{"compound": "fragmentation of surface-bound Al(N(CH₃)₂)Cl into AlCl and N(CH₃)₂ adsorbates on the aluminum-terminated (110) facet of Al₃Ta", "method": "rev-vdW-DF2", "remark": "this method missed its lab check", "barrier height from the adsorbed reactant to the transition state [eV]": 1.13}
{"compound": "clean Ru(0001)", "system": "N atom (in C2H6N; bonded to 2 C, and to 2 Ru of the surface) of the adsorbed product of the step Hf(NMe2)4 → Hf(NMe2)3* + NMe2*, adsorbed at a surface density of 0.99 × 10¹⁴ per cm²", "method": "RPBE ΔSCF on r2SCAN+rVV10 geometries", "remark": "its lab check passed, but had no case like this; the product may have lower forms", "Fermi-referenced N 1s XPS binding energy calibrated to a single measured peak [eV]": 398.49}
{"compound": "O vacancy adjacent to the Si(001)/SiO₂ interface in model 3", "system": "2-coordinated site (all Si) in amorphous SiO₂, 2.7 Å away from interface 1", "method": "r²SCAN", "remark": "one site in one model; one charge is only metastable; not converged with the cell's size; the same calculation in HSE06 missed its lab check", "energy of the +2/+1 charge transition level above the valence-band maximum of silicon [eV]": -0.07, "energy of the +2/0 charge transition level above the valence-band maximum of silicon [eV]": -1.77}
{"compound": "clean Co(0001)", "system": "reaction SiMe3* → SiMe2* + Me* (further dissociation; following SiMe3(NMe2) → SiMe3* + NMe2*; the grafted Si is bonded to three Co of the surface), 0.84 nm² supercell", "method": "transition-state theory on RPBE//r2SCAN+rVV10", "remark": "not checked against measurements", "lg(k/s⁻¹) at 100 °C": 5.2, "lg(k/s⁻¹) at 200 °C": 6.7, "lg(k/s⁻¹) at 300 °C": 7.6, "lg(k/s⁻¹) at 400 °C": 8.3}